Pb6SSe3Te2 (space group P4mm, No. 99), neutral Se antisite on the Te site (site 1 of 2), 24 atoms per supercell by DFT-PBEsol -> theoretical width of the largest electronic gap close to EF 0.271 eV, theoretical occupied-unoccupied gap 0.271 eV